m-Hf0.5Zr0.5O2 (-111) slab in vacuum (P21/c, 6 cation layers), Hf and Zr in alternate planes, bare, doped with 2 Lu for Hf and 1 O vacancy per 44 Å² cell, dopants in the second cation layer | LDA on r2SCAN+rVV10 geometries (remark: the same calculation in r2SCAN+rVV10 missed its lab check; includes a move of the O vacancy to the surface) | Lu dopant segregation energy referenced to the mid-film position, negative for favorable segregation -0.615 eV per Lu